[hybrid DFT (HSE06)] zinc-blende GaAs (F-43m), Hf on Ga's site, charge 0, spin 1/2, about D2 symmetry, nucleus: Ga with 4 As at 2.45 to 2.46 Å, 4.04 Å from the atom with the most spin, mean of 4 alike: N↑ − N↓ in the atom's Voronoi cell = 0.011 electrons, spin-up minus spin-down s occupation in the atom's PAW sphere = 0.006 electrons, local p-channel spin population (PAW-sphere projection) = 0.004 electrons
[r2SCAN on HSE06 geometries] zinc-blende GaP (F-43m), Ru at the Ga position, charge -1, spin 1, about C3v symmetry, nucleus: Ru with 4 P at 2.27 to 2.32 Å, part of the defect and with the most spin (remark: the ground state is unsure): N↑ − N↓ in the atom's Voronoi cell = 1.039 electrons
[PBEsol on HSE06 geometries] HfO2 (Pca21), Ti on Hf's site next to interstitial H, charge +2, spin 1/2, about C1 symmetry, nucleus: Ti with 7 O at 1.89 to 2.43 Å and 1 H at 2.33 Å, part of the defect, 2.07 Å from the atom with the most spin (remark: the electron may be partly the host's own): N↑ − N↓ in the atom's Voronoi cell = -0.028 electrons
[PBEsol on HSE06 geometries] zinc-blende Si0.5Ge0.5, complex of Sn at the Ge position and a missing Si atom, an ordered alloy, charge 0, spin 1, about C3v symmetry, nucleus: Sn with 3 Si at 2.69 to 2.70 Å, part of the defect, 3.12 Å from the atom with the most spin (remark: the ground state is unsure; probably depends on the cell's size): N↑ − N↓ in the atom's Voronoi cell = 0.022 electrons
[r2SCAN on HSE06 geometries] Si-I, complex of a Se substitutional and H in an interstitial position, charge 0, spin 1/2, about C3v symmetry, nucleus: Si with 4 Si at 2.35 to 2.36 Å, 3.86 Å from the atom with the most spin, mean of 3 alike (remark: the cell is far too small for this state): N↑ − N↓ in the atom's Voronoi cell = 0.010 electrons
[PBEsol on HSE06 geometries] zircon (ZrSiO4), complex of P at the Si position and a missing Si atom, charge 0, spin 1/2, about Cs symmetry, nucleus: P with 4 O at 1.53 to 1.55 Å, part of the defect, 3.4 Å from the atom with the most spin: N↑ − N↓ in the atom's Voronoi cell = 0.000 electrons
[PBEsol on HSE06 geometries] rutile SnO2 (P42/mnm), Mn on Sn's site, charge -1, spin 2, about C2h symmetry, nucleus: Sn with 6 O at 2.06 to 2.10 Å, 3.66 Å from the atom with the most spin, mean of 2 alike: N↑ − N↓ in the atom's Voronoi cell = 0.003 electrons
[r2SCAN on HSE06 geometries] ordered Hf0.5Zr0.5O2 (Pc), complex of N at the O position and N at the O position, polar orthorhombic phase, Hf and Zr in alternate (001) planes, charge +3, spin 1/2, on the O site with 2 Hf and 1 Zr at a mean 2.11 Å and the O site with 2 Hf and 2 Zr at a mean 2.19 Å, about C1 symmetry, nucleus: Hf with 6 O at 1.96 to 2.35 Å and 2 N at 2.21 to 2.70 Å, 2.7 Å from the atom with the most spin: N↑ − N↓ in the atom's Voronoi cell = 0.032 electrons